Computed values

L12 Al3Sc Σ5 (310)[001] STGB containing Mn substituted for Sc, solute coverage 0.95 atoms/nm² by DFT-r2SCAN (remark: not checked against measurements) => segregation energy from the same sort of site in bulk Al3Sc (negative if bound) (most stable site) -0.40 eV